DFT-r2SCAN run on Ti3C2N (Immm), under 3 GPa pressure finished: unit-cell parameter a = 3.029 Å, b = 4.279 Å, lattice constant c = 9.100 Å, D_calc = 5.114 g cm⁻³, nearest-neighbor distance averaged over all atoms = 2.137 Å, min. C–1NN distance = 2.135 Å